Simulation summary

Ag2Te3 (Immm), (001) surface, 14.9 Å film by DFT (r2SCAN) → surface formation energy 0.22 J/m^2
monoclinic ordered In0.4Ga0.6P0.4Sb0.6 (Cm, #8), (010) surface, d_slab = 4.2 Å by HISS+SOC → electron affinity χ 3.50 eV